Simulation summary

Task: estimate the DD-RSH-CAM result for Na on Ga's site in α-Ga2O3 (R-3c) (remark: a charge may not be stable; the host's gap may be too wide).
Answer: transition level above valence band (+4/+3) 1.21 eV, transition level below conduction band (+4/+3) 4.68 eV, transition level above valence band (+3/+2) 1.41 eV, transition level below conduction band (+3/+2) 4.49 eV, transition level above valence band (0/-1) 1.99 eV and transition level below conduction band (0/-1) 3.90 eV

Q: What does DD-RSH-CAM give for yttrium-site phosphorus in YAl3N4 (Cm) (chemically ordered alloy)?
A: The transition level above valence band (+2/0) is 4.02 eV and the transition level below conduction band (+2/0) is 0.25 eV.

Q: What does DD-RSH-CAM give for aluminum-site cobalt in ordered Ga0.125Al0.875N (Cm) (alloy with ordered site occupancy, 2a crystallographic site with 4 adjacent nitrogen atoms, 1.90 Å away on average) (remark: less sure for a partly filled d or f shell; this method missed its lab check)?
A: The transition level above valence band (+1/0) is 0.47 eV, the transition level below conduction band (+1/0) is 5.51 eV, the transition level above valence band (0/-1) is 2.39 eV and the transition level below conduction band (0/-1) is 3.59 eV.

Task: estimate the r²SCAN with HSE06 band edges result for a nitrogen interstitial in rhombohedral yttrium oxide fluoride (R-3m) (remark: a lower state may be missing; an unsure finite-size correction; the carriers may be the host's own; a charge may not be stable; the host's gap may be too narrow).
Answer: transition level above valence band (+3/+2) 0.90 eV and transition level below conduction band (+3/+2) 5.74 eV

Q: What does rev-vdW-DF2 give for N on an inner site of S in free-standing monolayer TiS3 (remark: such values missed their lab check)?
A: The transition level above valence band (+1/0) is -0.34 eV, the transition level below conduction band (+1/0) is 0.64 eV, the transition level relative to the vacuum level (+1/0) is -5.92 eV, the transition level above valence band (0/-1) is 0.38 eV, the transition level below conduction band (0/-1) is -0.08 eV and the transition level relative to the vacuum level (0/-1) is -5.20 eV.

Task: estimate the HISS result for S on O's site in monoclinic ZrO2 (P21/c) (on the O site with 3 Zr neighbours at a mean 2.09 Å, net spin 1 μB at charge +1 and 0 μB at charge 0) (remark: it has rearranged away from the named sites; one charge is never the lowest (negative U); this method missed its lab check).
Answer: transition level above valence band (+1/0) 2.08 eV and transition level below conduction band (+1/0) 4.06 eV

Q: What does HSEsol give for the vacancy–vacancy complex (V(Ge)–V(Si)) in zinc-blende Si0.5Ge0.5 (F-43m) (ordered alloy, lowest-energy configuration for each charge state) (remark: the spin is unsure; not checked against measurements)?
A: The transition level above valence band (-2/-3) is 0.98 eV, the pressure coefficient of the transition level's height above the valence band (-2/-3) is -43 meV/GPa and the pressure coefficient of the transition level's depth below the conduction band (-2/-3) is 26 meV/GPa.

Task: estimate the DD-RSH-CAM result for beryllium-site indium in wurtzite beryllium monoxide (remark: the host's gap may be too wide; this method missed its lab check).
Answer: transition level above valence band (-1/-3) 10.43 eV and transition level below conduction band (-1/-3) 1.25 eV

Q: What does r²SCAN with HSE06 band edges give for barium-site copper in tetragonal barium metatitanate (P4mm) (remark: the perfect host is probably unstable at 0 K; less sure for a partly filled d or f shell; the host's gap is unsure; this method missed its lab check)?
A: The transition level above valence band (+1/0) is 1.40 eV, the transition level below conduction band (+1/0) is 1.91 eV, the transition level above valence band (0/-1) is 2.61 eV and the transition level below conduction band (0/-1) is 0.70 eV.

Task: estimate the HSE result for O interstitial in amorphous In-Ga-Zn-O (In:Ga:Zn = 2:1:2) (site of a peroxide dumbbell at defect charge 0, one O lying 2.05 Å from Ga and 2.24 Å from In, its partner 1.91 Å from Ga and 2.21 Å from In) (remark: a learned potential made the glass; not checked against measurements, and a related check on crystals missed; one site in one model).
Answer: transition level above valence band (0/-2) 1.68 eV

Task: estimate the dielectric-dependent range-separated hybrid r²SCAN result for a vacancy of Mo beside a vacancy of S in free-standing monolayer 2H-MoS2 (remark: such values missed their lab check).
Answer: transition level above valence band (+1/0) 0.43 eV, transition level below conduction band (+1/0) 2.33 eV, transition level relative to the vacuum level (+1/0) -6.23 eV, transition level above valence band (0/-1) 1.51 eV, transition level below conduction band (0/-1) 1.24 eV and transition level relative to the vacuum level (0/-1) -5.15 eV

Q: What does r²SCAN with HSE06 band edges give for carbon-site strontium in 4H-carborundum (P63mc) (Wyckoff 2a site, 4-fold coordinated by Si, mean neighbour distance 1.89 Å) (remark: a charge may not be stable; an unsure finite-size correction; the host's gap may be too narrow)?
A: The transition level above valence band (+5/+4) is 0.11 eV and the transition level below conduction band (+5/+4) is 3.03 eV.

Q: What does r²SCAN+rVV10 with HSE06 band edges give for antimony-site chlorine in zinc-blende aluminium antimonide (remark: spin-orbit coupling matters here, and is left out)?
A: The transition level above valence band (+2/0) is 0.72 eV and the transition level below conduction band (+2/0) is 1.03 eV.

Q: What does G0W0@r²SCAN + r²SCAN relaxation energies give for As on O's site in HfO2 (Pca21) (on the 4a site with 3 Hf + 1 O neighbours at a mean 2.21 Å) (remark: the host's gap may be too narrow; not converged with the cell's size; not checked against measurements)?
A: The transition level above valence band (+3/+1) is 2.62 eV.

Q: What does DD-RSH-CAM give for aluminum-site beryllium in α-aluminium trifluoride (remark: a lower state may be missing; the host's gap may be too wide; this method missed its lab check)?
A: The transition level above valence band (+3/+1) is 2.81 eV, the transition level below conduction band (+3/+1) is 12.71 eV, the transition level above valence band (+1/0) is 4.52 eV, the transition level below conduction band (+1/0) is 10.99 eV, the transition level above valence band (0/-1) is 5.26 eV and the transition level below conduction band (0/-1) is 10.26 eV.

Q: What does r²SCAN give for interstitial O in amorphous In-Ga-Zn oxide (In:Ga:Zn = 5:1:6) (at a site where it rests at charge 0 as a peroxide ion, with O bonded to Zn at 2.15 Å, In at 2.26 Å, Zn at 2.45 Å, and O bonded to Zn at 2.01 Å, In at 2.23 Å, Ga at 2.32 Å) (remark: a learned potential made the glass; not checked against measurements, and a related check on crystals missed; one site in one model)?
A: The transition level above valence band (0/-2) is 0.72 eV.